Simulation summary

CoNiSi4 (space group I41/amd), +0.8% uniaxial strain along [110]
functional: MACE-MPA-0 (machine-learned potential)
strain energy: 0.497 meV/atom
uniaxial stress (tension positive): 1.532 GPa